Simulation summary

[SevenNet-l3i5 (machine-learned potential)] hexagonal Ba2 Cu1 S3 [P-6] (remark: without LO-TO splitting): highest phonon wavenumber at q = 0 (without LO–TO splitting) = 316 cm^-1
[DFT (LDA)] cubic Cd4 S3 Te1 [P-43m], +2.4% uniaxial strain along [111], other dimensions held (remark: without LO-TO splitting): highest phonon wavenumber at q = 0 (without LO–TO splitting) = 265 cm^-1
[MACE-MPA-0 (machine-learned potential)] S2 Ta1, two-dimensional (2D) nanosheet, on the lattice of TaSe2 (remark: without LO-TO splitting): highest phonon wavenumber at q = 0 (without LO–TO splitting) = 340 cm^-1
[DFT-PBE] trigonal N2 Nb1 Ta1 [P-3m1] (remark: without LO-TO splitting): highest phonon wavenumber at q = 0 (without LO–TO splitting) = 530 cm^-1